DFT results

Compound & Case & Theory & Remark & Result \\
\hline
NbOI2-type NbOClI monolayer with Cl-bridged metal dimers (Cl and I alternating on the bridges) & antipolar configuration, cell rows with alternating polarization, in-plane lattice fixed to the polar form & PBEsol & not checked against measurements & energy relative to the polar phase -0.1 meV per 8-atom cell \\
monolayer of TaOBr2 isostructural with NbOI2 & paraelectric phase, on the ferroelectric lattice & PBEsol & not checked against measurements; it has no polar well & energy relative to the polar phase 0.0 meV per 8-atom cell \\
an NbOI2-type monolayer of TiOCl2 & in a form with the cell's two metals shifted opposite ways, on its own relaxed lattice & r2SCAN & not checked against measurements & energy relative to the polar phase -2.02 meV per 8-atom cell \\
NbOI2-type monolayer of NbOFCl (F above, Cl below) & in a form with the cell's two metals shifted opposite ways, on the polar form's lattice & PBEsol & not checked against measurements & energy relative to the polar phase 0.95 meV per 8-atom cell \\
monolayer of TaOF2 isostructural with NbOI2 & lowest form kept from a search in a 2×1 cell, on the polar form's lattice, space group Cmmm & r2SCAN+rVV10 & not checked against measurements; it has no polar well; only roughly relaxed, and may have returned to the polar or another known form & energy relative to the polar phase -14.00 meV per 8-atom cell; magnitude of the electrostatic potential drop across it 0.00 V; thickness t between the top and bottom planes of atoms 3.19 Å \\
NbOI2-type monolayer of NbOClBr (Cl above, Br below) & paraelectric phase, on the ferroelectric lattice & r2SCAN & not checked against measurements & energy relative to the polar phase 51.69 meV per 8-atom cell \\
monolayer of NbOF2 isostructural with NbOI2 & nonpolar reference, fully relaxed & r2SCAN & not checked against measurements & energy relative to the polar phase 9.6 meV per 8-atom cell \\